DFT results

formula, case, method, remark, result
"supported Mg_4 cluster on SiC(0001) (4H polytype, one terminal H on every top Si site)", most stable isomer lying flat on the surface, r2SCAN+rVV10, "the flat form may be barely stable, or a saddle", "shortest Mg-Mg distance in the cluster 3.03 Å; distance to the nearest surface H atom 3.09 Å; total Bader charge of the cluster 0.23 e; ms of the cluster (Hirshfeld, net) 0.0 μ_B; E_adh (vs. isolated cluster at its as-adsorbed geometry, positive if bound) 0.62 eV"
Mg cluster with 4 atoms on Ru(0001), most stable isomer lying flat on the surface, r2SCAN+rVV10, the program warned about an electronic state, "shortest Mg-Mg distance in the cluster 3.09 Å; distance to the nearest surface Ru atom 2.57 Å; total Bader charge of the cluster 4.55 e; ms of the cluster (Hirshfeld, net) 0.0 μ_B; E_adh (vs. isolated cluster at its as-adsorbed geometry, positive if bound) 9.49 eV"
"a 3-atom Mg cluster on Si(111), with one CH3 on each top Si atom", lowest heaped or upright form, r2SCAN+rVV10, -, "shortest Mg-Mg distance in the cluster 3.25 Å; distance to the nearest surface H atom 3.39 Å; total Bader charge of the cluster 0.08 e; ms of the cluster (Hirshfeld, net) 0.0 μ_B; E_adh (vs. isolated cluster at its as-adsorbed geometry, positive if bound) 0.23 eV"